Crystal  System  Theory  Remark  ¹⁷O quadrupole coupling C_Q (eQV_zz/h) [MHz]
amorphous InGaZnO4 (a-InGaZnO4)  O atom (bonded to 3 In and 1 Zn; 3.11 Å from the defect) at an O vacancy holding two H (charge +2; as one H on metal and a hydroxyl; the missing O was bonded to 2 In and 1 Zn; nearest metals In at 2.0 Å, In at 2.3 Å, Zn at 2.7 Å, Ga at 3.4 Å and Ga at 3.6 Å)  LAK on r2SCAN geometries  such values missed their lab check; a learned potential made the glass; the structure isn't a minimum in HSE06  -1.36